DFT results

## amorphous indium-zinc oxide (1:3 In:Zn), Zn atom (neighbours O at 1.96, 1.99 and 2.04 Å; H at 1.67 Å; nearest metal Zn at 2.83 Å; 1.67 Å from the defect) at an O vacancy holding two H (charge 0; as two H on metals; the missing O was bonded to 4 Zn; nearest metals Zn at 1.7 Å, Zn at 2.0 Å, Zn at 2.5 Å, Zn at 3.1 Å and Zn at 3.4 Å)
LAK on r2SCAN geometries results
remark: such values missed their lab check; a learned potential made the glass; includes a lasting rearrangement of the glass
quadrupole coupling C_Q of ⁶⁷Zn: -8.4 MHz
field-gradient asymmetry η: 0.60

## In-Ga-Zn oxide (amorphous, 2:1:3 metal atomic ratio), Zn atom (bonded to 4 O; 2.86 Å from the defect) at an O vacancy holding two H (charge +2; as one H on metal and a hydroxyl; the missing O was bonded to 4 In; nearest metals In at 2.2 Å, In at 2.2 Å, In at 2.5 Å, Zn at 3.0 Å and In at 3.1 Å)
r²SCAN results
remark: such values missed their lab check; a learned potential made the glass; includes a lasting rearrangement of the glass
quadrupole coupling C_Q of ⁶⁷Zn: 24.1 MHz
field-gradient asymmetry η: 0.39

## amorphous gallium-zinc oxide (1:5 Ga:Zn), Zn atom (with a share of the trapped electrons; neighbours O at 1.92 and 2.15 Å; nearest metal Zn at 2.45 Å; 2.73 Å from the defect) at interstitial H (charge -1; as a hydroxyl; nearest metals Ga at 2.4 Å, Zn at 2.6 Å, Zn at 2.7 Å, Zn at 2.8 Å and Zn at 2.8 Å)
r²SCAN results
remark: such values missed their lab check; a learned potential made the glass; metals trap two of the electrons, and in HSE06 such forms are almost never as stable as charge +1; includes a lasting rearrangement of the glass; the sign means little, as η is near 1
quadrupole coupling C_Q of ⁶⁷Zn: -38.2 MHz
field-gradient asymmetry η: 0.97

## amorphous indium-zinc oxide (1:5 In:Zn), Zn atom (bonded to 4 O; 3.52 Å from the defect) at an O vacancy holding two H (charge 0; as two H on metals; the missing O was bonded to 2 In and 2 Zn; nearest metals Zn at 2.1 Å, Zn at 2.1 Å, In at 2.2 Å, In at 2.8 Å and Zn at 3.2 Å)
HSE06 on r2SCAN geometries results
remark: such values missed their lab check; a learned potential made the glass
quadrupole coupling C_Q of ⁶⁷Zn: -14.1 MHz

## In-Ga-Zn oxide (amorphous, 1:3:6 metal atomic ratio), Zn atom (bonded to 4 O at 1.85 to 2.11 Å), defect-free, quenched sample 6
r2SCAN with semicore states results
remark: such values missed their lab check; a learned potential made the glass; the sign means little, as η is near 1
quadrupole coupling C_Q of ⁶⁷Zn: -27.4 MHz

## amorphous gallium-zinc oxide (1:2 Ga:Zn), Zn atom (neighbours O at 1.87, 1.88 and 1.99 Å; nearest metal Zn at 2.84 Å; 2.83 Å from the defect) at an O vacancy (charge +2; the missing O was bonded to 2 Ga and 1 Zn; nearest metals Zn at 2.8 Å, Ga at 2.9 Å, Ga at 3.0 Å, Zn at 3.0 Å and Ga at 3.3 Å)
HSE06 on r2SCAN geometries results
remark: such values missed their lab check; a learned potential made the glass; includes a lasting rearrangement of the glass
quadrupole coupling C_Q of ⁶⁷Zn: 52.8 MHz
field-gradient asymmetry η: 0.55

## amorphous Ga-Zn oxide (Ga:Zn = 1:1), Zn atom (bonded to 4 O and 1 H; to 4 O without the defect; 1.71 Å from the defect) at an O vacancy holding one H (charge -1; as H on metal; the missing O was bonded to 2 Ga and 1 Zn; nearest metals Zn at 1.7 Å, Ga at 1.9 Å, Zn at 2.5 Å, Zn at 3.0 Å and Ga at 3.1 Å)
r²SCAN results
remark: such values missed their lab check; a learned potential made the glass; metals trap two of the electrons; includes a lasting rearrangement of the glass; the sign means little, as η is near 1
quadrupole coupling C_Q of ⁶⁷Zn: -21.4 MHz
field-gradient asymmetry η: 0.90

## In-Ga-Zn oxide (amorphous, 1:2:1 metal atomic ratio), Zn atom (bonded to 5 O; 3.41 Å from the defect) at an O vacancy (charge +2; the missing O was bonded to 1 In, 1 Ga and 1 Zn; nearest metals Ga at 1.9 Å, Zn at 2.1 Å, In at 3.0 Å, In at 3.1 Å and In at 3.4 Å)
r²SCAN results
remark: such values missed their lab check; a learned potential made the glass; the structure isn't a minimum in HSE06; includes a lasting rearrangement of the glass
quadrupole coupling C_Q of ⁶⁷Zn: -11.2 MHz
field-gradient asymmetry η: 0.65

## In-Ga-Zn oxide (amorphous, 1:1:4 metal atomic ratio), Zn atom (bonded to 4 O; 3.26 Å from the defect) at an O vacancy holding one H (charge +1; as H on metal; the missing O was bonded to 2 In and 2 Zn; nearest metals In at 1.9 Å, Zn at 2.0 Å, Zn at 2.2 Å, In at 3.0 Å and Ga at 3.0 Å)
r²SCAN results
remark: such values missed their lab check; a learned potential made the glass
quadrupole coupling C_Q of ⁶⁷Zn: 38.8 MHz
field-gradient asymmetry η: 0.43

## amorphous indium-zinc oxide (5:1 In:Zn), Zn atom (neighbours O at 1.85, 1.91 and 1.94 Å; nearest metal Zn at 3.28 Å; 2.68 Å from the defect) at an O vacancy (charge +2; the missing O was bonded to 3 In and 1 Zn; nearest metals In at 2.2 Å, In at 2.3 Å, Zn at 2.7 Å, In at 2.7 Å and In at 3.4 Å)
r²SCAN results
remark: such values missed their lab check; a learned potential made the glass
quadrupole coupling C_Q of ⁶⁷Zn: 55.0 MHz
field-gradient asymmetry η: 0.17

## amorphous indium-zinc oxide (1:1 In:Zn), Zn atom (bonded to 4 O; 3.88 Å from the defect) at an O vacancy holding two H (charge 0; as two H on metals; the missing O was bonded to 3 In and 1 Zn; nearest metals Zn at 1.9 Å, In at 2.1 Å, In at 2.2 Å, In at 2.8 Å and In at 3.0 Å)
LAK on r2SCAN geometries results
remark: such values missed their lab check; a learned potential made the glass
quadrupole coupling C_Q of ⁶⁷Zn: 13.1 MHz

## a-InGaZnO₄, Zn atom (bonded to 4 O; to 5 O without the defect; 2.38 Å from the defect) at an O vacancy with one H 3.5 Å away (charge -1; as H on metal; the missing O was bonded to 3 In and 1 Zn; the metals nearest to the vacant site are Zn at 1.5 Å, Zn at 1.7 Å, Zn at 1.8 Å, Zn at 2.4 Å and Zn at 3.2 Å)
LAK on r2SCAN geometries results
remark: such values missed their lab check; a learned potential made the glass; metals trap two of the electrons, and in HSE06 such forms are almost never as stable as charge +1; includes a lasting rearrangement of the glass
quadrupole coupling C_Q of ⁶⁷Zn: 27.3 MHz

## amorphous indium-zinc oxide (1:2 In:Zn), Zn atom (bonded to 4 O; 3.79 Å from the defect) at interstitial H (charge -1; as a hydroxyl; nearest metals In at 2.4 Å, Zn at 2.5 Å, Zn at 2.5 Å, In at 2.6 Å and Zn at 3.4 Å)
r²SCAN results
remark: such values missed their lab check; a learned potential made the glass; it may ionize in a larger cell; metals trap two of the electrons, and in HSE06 such forms are almost never as stable as charge +1
quadrupole coupling C_Q of ⁶⁷Zn: 17.9 MHz
field-gradient asymmetry η: 0.78

## In-Ga-Zn oxide (amorphous, 1:4:1 metal atomic ratio), Zn atom (bonded to 4 O; 2.58 Å from the defect) at interstitial H (charge -1; as a hydroxyl; nearest metals Ga at 2.3 Å, Zn at 2.6 Å, Ga at 2.6 Å, In at 2.8 Å and Zn at 2.9 Å)
HSE06 on r2SCAN geometries results
remark: such values missed their lab check; a learned potential made the glass; metals trap two of the electrons, and in HSE06 such forms are almost never as stable as charge +1; includes a lasting rearrangement of the glass
quadrupole coupling C_Q of ⁶⁷Zn: -27.0 MHz

## In-Ga-Zn oxide (amorphous, 3:1:1 metal atomic ratio), Zn atom (bonded to 5 O at 1.98 to 2.13 Å), defect-free, quenched sample 8
r2SCAN with semicore states results
remark: such values missed their lab check; a learned potential made the glass
quadrupole coupling C_Q of ⁶⁷Zn: 6.8 MHz

## amorphous In-Ga-Zn oxide (In:Ga:Zn = 1:1:2), Zn atom (bonded to 4 O at 1.91 to 2.06 Å) (the higher in coupling of 2 such), defect-free, quenched sample 7
LAK on r2SCAN geometries results
remark: such values missed their lab check; a learned potential made the glass
quadrupole coupling C_Q of ⁶⁷Zn: 31.7 MHz

## amorphous In-Ga-Zn oxide (In:Ga:Zn = 2:1:2), Zn atom (bonded to 3 O and 1 H; to 4 O without the defect; 1.69 Å from the defect) at an O vacancy holding one H (charge -1; as H on metal; the missing O was bonded to 2 In and 2 Zn; nearest metals In at 2.0 Å, Zn at 2.0 Å, In at 2.1 Å, Zn at 2.3 Å and Ga at 3.4 Å)
LAK on r2SCAN geometries results
remark: such values missed their lab check; a learned potential made the glass; it may ionize in a larger cell; metals trap two of the electrons, and in HSE06 such forms are almost never as stable as charge +1
quadrupole coupling C_Q of ⁶⁷Zn: 32.4 MHz

## In-Ga-Zn oxide (amorphous, 1:3:2 metal atomic ratio), Zn atom (bonded to 4 O; 3.30 Å from the defect) at an O vacancy (charge +2; the missing O was bonded to 1 In and 2 Ga; nearest metals In at 2.2 Å, Ga at 2.4 Å, Ga at 2.8 Å, Ga at 2.9 Å and Zn at 3.0 Å)
r²SCAN results
remark: such values missed their lab check; a learned potential made the glass
quadrupole coupling C_Q of ⁶⁷Zn: 26.7 MHz
field-gradient asymmetry η: 0.66

## In-Ga-Zn oxide (amorphous, 2:3:1 metal atomic ratio), Zn atom (bonded to 4 O at 1.85 to 2.02 Å), defect-free, quenched sample 7
LAK on r2SCAN geometries results
remark: such values missed their lab check; a learned potential made the glass
quadrupole coupling C_Q of ⁶⁷Zn: -18.7 MHz